Calculations on a neutral Ba self-interstitial in Ba2IrO4 (barium iridium oxide) [I4/mmm] (35-atom cell, from the pure elements) with DFT (PBEsol) (remark: doubtful: it includes the strain energy of another functional's geometry) yield a formation energy of 1.1 eV.

Calculations on a neutral vacant Te site in Cd3Se2Te [Cmc21] (36-atom cell, from the pure elements) with DFT (PBEsol) yield a formation energy of 2.6 eV.

Calculations on a neutral vacant Ti site in HfTiB2 (hafnium titanium boride) [P21/m] (32-atom cell, from the pure elements) with DFT (PBE) yield a formation energy of 4.7 eV.

With WC, we obtain for a neutral Ge-on-Si antisite defect (site 1 of 3) in SnSiGe2 [P1] (24-atom cell, from the pure elements) (remark: doubtful: it includes the strain energy of another functional's geometry) a formation energy of 0.0 eV.

Calculations on a neutral vacant Sc site in ScAlN2 (scandium aluminum nitride) [P4/mmm] (32-atom cell, from the pure elements) with PET-OMat-S (machine-learned potential) yield a formation energy of 9.0 eV.

With r2SCAN+D3(BJ), we obtain for a neutral vacant Se site (site 1 of 4) in 4H-NbSe2 (36-atom cell, Se-rich) a formation energy of 2.5 eV.

With DFT (PBEsol), we obtain for a neutral Ga self-interstitial in GaF3 (gallium fluoride) [R-3c] (32-atom cell, F-rich) (remark: doubtful) a formation energy of 13.8 eV.

Calculations on a neutral Si self-interstitial in diamond cubic Si [Fd-3m] (54-atom cell, from the pure elements) with SCC-DFTB (tight binding) yield a formation energy of 6.4 eV.

With SCAN, we obtain for a neutral vacant Si site in NaAlSi (sodium aluminum silicide) [P4/nmm] (under +0.75% of biaxial strain in the (001) plane, 24-atom cell, from the pure elements) (remark: doubtful: it includes the strain energy of another functional's geometry) a formation energy of 1.4 eV.

With revTPSS, we obtain for a neutral Al-on-Ga antisite defect in ScGa2AlN4 (scandium gallium aluminum nitride) [P-42m] (32-atom cell, from the pure elements) (remark: doubtful: it includes the strain energy of another functional's geometry) a formation energy of -1.8 eV.

With DFT (PBEsol), we obtain for neutral O at an interstitial site in Ge [P-3m1] (under +1.5% of biaxial strain in the (0001) plane, 36-atom cell, from the pure elements) a formation energy of -1.5 eV.

With DFT (PBE), we obtain for a neutral Cr-on-Mn antisite defect in MnCr2S4 (manganese chromium sulfide) [Fd-3m] (28-atom cell, from the pure elements) (remark: doubtful: it includes the strain energy of another functional's geometry) a formation energy of 0.8 eV.